Ta on Hf's site in HfO2 (Pca21) (charge 0, spin 1/2, about C1 symmetry, nucleus: Hf with 7 O at 2.04 to 2.26 Å, 3.38 Å from the atom with the most spin) was studied in r2SCAN on HSE06 geometries (remark: the electron may be partly the host's own), where its N↑ − N↓ in the atom's Voronoi cell equals 0.008 electrons.
B_C–Al_Si in beta-silicon carbide (3C polytype, charge -1, spin 1/2, about C3v symmetry, nucleus: Si with 4 C at 1.86 to 1.90 Å, 4.89 Å from the atom with the most spin, mean of 3 alike) was studied in HSE06, where its N↑ − N↓ in the atom's Voronoi cell equals 0.007 electrons, its s contribution to the site's PAW-sphere spin magnetisation equals 0.001 electrons, its p-orbital spin population in the atom's PAW sphere equals 0.003 electrons and its N_d↑ − N_d↓ in the atom's PAW sphere equals 0.002 electrons.
Within PBEsol on HSE06 geometries, Te_Si–B_Si in diamond cubic silicon (No. 227) (charge 0, spin 1/2, about Cs symmetry, nucleus: Si with 4 Si at 2.36 Å, 4.5 Å from the atom with the most spin) (remark: the cell is far too small for this state; sensitive to the k-mesh) is found to have a N↑ − N↓ in the atom's Voronoi cell of 0.003 electrons.
Sn on P's site in zinc-blende GaP (F-43m) (charge 0, spin 1/2, about C1 symmetry, nucleus: P with 4 Ga at 2.34 to 2.37 Å, 3.94 Å from the atom with the most spin) was studied in r2SCAN on HSE06 geometries, where its N↑ − N↓ in the atom's Voronoi cell equals 0.048 electrons.
Within DD-PBE0 on HSE06 geometries, the point defect Ta_Ga in wurtzite gallium nitride (No. 186) (charge +1, spin 1/2, about Cs symmetry, nucleus: Ta with 4 N at 1.98 to 2.05 Å, part of the defect and with the most spin) is found to have a N↑ − N↓ in the atom's Voronoi cell of 0.673 electrons.
Within HSE06, Zr on La's site next to a vacancy of O in hexagonal La2O3 (P-3m1) (charge +2, spin 1/2, on the O site with 4 La at a mean 2.39 Å, about C3v symmetry, nucleus: Zr with 6 O at 2.14 to 2.18 Å, part of the defect, 4.04 Å from the atom with the most spin) is found to have a N↑ − N↓ in the atom's Voronoi cell of 0.052 electrons, a s contribution to the site's PAW-sphere spin magnetisation of 0.003 electrons and a N_d↑ − N_d↓ in the atom's PAW sphere of 0.027 electrons.
The point defect Ru_Zr in monoclinic zirconia (No. 14) (charge +1, spin 3/2, about C1 symmetry, nucleus: Zr with 7 O at 2.04 to 2.25 Å, 3.2 Å from the atom with the most spin) was studied in HSE06, where its N↑ − N↓ in the atom's Voronoi cell equals 0.002 electrons, its s contribution to the site's PAW-sphere spin magnetisation equals 0.003 electrons, its p-orbital spin population in the atom's PAW sphere equals 0.001 electrons and its N_d↑ − N_d↓ in the atom's PAW sphere equals -0.001 electrons.
N_O–N_O in bixbyite yttrium oxide (charge +3, spin 1/2, about C1 symmetry, nucleus: Y with 5 O at 2.15 to 2.31 Å and 1 N at 2.62 Å, 3.35 Å from the atom with the most spin) was studied in r2SCAN on HSE06 geometries, where its N↑ − N↓ in the atom's Voronoi cell equals 0.014 electrons.
Within r2SCAN on HSE06 geometries, W_Hf–Sc_Hf in ordered Hf0.5Zr0.5O2 (No. 7) (polar orthorhombic phase, Hf and Zr in alternate (001) planes, charge 0, spin 1/2, about C1 symmetry, nucleus: Zr with 7 O at 2.03 to 2.25 Å, 3.47 Å from the atom with the most spin) is found to have a N↑ − N↓ in the atom's Voronoi cell of 0.004 electrons.
Sn_C–Be_C in diamond (carbon) (charge -1, spin 1/2, about C3v symmetry, nucleus: C with 4 C at 1.52 to 1.54 Å, 3.51 Å from the atom with the most spin, mean of 3 alike) was studied in r2SCAN on HSE06 geometries, where its N↑ − N↓ in the atom's Voronoi cell equals 0.025 electrons.